Formula, Case, Theory, Remark, Result
L12 Al₃U (1 1 1) surface, 9.7 Å slab, MS-PBEl, not the ground state, DOS near EF (about ±0.2 eV) 1.547 states/eV per atom; DOS spin polarization near EF 52.45 %; largest local magnetic moment (spin contribution) 2.192 μ_B
IrMgZn, "slab model of the (110) surface, thickness ~9 Å, Cd replacing the outermost Mg atoms", HISS+SOC, -, DOS near EF (about ±0.2 eV) 0.308 states/eV per atom